First-principles data

formula; space group; case; functional; D(E) averaged from about 0.4 eV below to about 0.4 eV above EF [states/eV per atom]
Zr3N2S; P63/mmc; neutral N interstitial, 48-atom cell; DFT-PBEsol; 0.335
Al3AuNi4; P4/mmm, #123; lead substituting for aluminum (site 1 of 3), site fraction 1/12; DFT-r2SCAN; 0.478
CuPd5Se8; I-4m2, #119; neutral palladium monovacancy (6-fold site), 28-atom supercell; BEEF-vdW; 0.571
HfS2Se2Ti; Pm, #6; -; rev-vdW-DF2; 0.224
AgInSe2; R-3m, #166; zinc substituting for indium, dopant: Zn, 14.3%; DFT-r2SCAN; 0.357
FeNb6Sn; Pm-3, #200; -; r2SCAN+rVV10; 0.975
SrLaTi2O6; Pmn21; neutral La-on-Sr antisite, 40-atom cell; DFT-PBEsol; 0.325
HfTe4Ti; Imma, #74; -; r2SCAN-L; 0.400
Ta3Nb2N5; P-6m2; neutral N vacancy (next to 6 Nb), 40-atom cell; HISS; 0.133
Ga4Pt3Y2Zn; P-4m2, #115; neutral yttrium monovacancy, 30-atom supercell; DFT-HSE06; 0.424
GaNi4Sc; Cmmm, #65; neutral scandium monovacancy, 36-atom supercell; r2SCAN+rVV10; 0.738
Ca2Rh3Zn; R-3m; neutral Rh vacancy, 24-atom cell; HLE17; 0.559